DFT results

GGA-PBEsol predicts that tetragonal lead titanate (sheared by +2.4% between the [100] and [001] axes) has a strain energy per atom of 1.321 meV atom⁻¹ and a τ of 1.423 GPa. MACE-MPA-0 (machine-learned potential) predicts that Ac2YTl3Te6 (C2/m) (+2% biaxial strain in the (010) plane, other dimensions held) has a strain energy per atom of 6.261 meV atom⁻¹ and a direction-averaged in-plane stress σip (positive for tension) of 1.228 GPa. r²SCAN gives rhombohedral ordered Cd0.2Zn0.8Se0.4Te0.6 (R3m, no. 160) (uniaxially strained by +2% along [1-100], zero transverse strain) a strain energy per atom of 2.836 meV atom⁻¹ and a uniaxial normal stress (compression negative) of 1.624 GPa. PET-MAD-S 1.6 (machine-learned potential) predicts that tetragonal TiPd2 (I4/mmm, no. 139) (uniaxially strained by -3% along [001], zero transverse strain) has a strain energy per atom of 10.73 meV atom⁻¹ and a uniaxial normal stress (compression negative) of -7.949 GPa.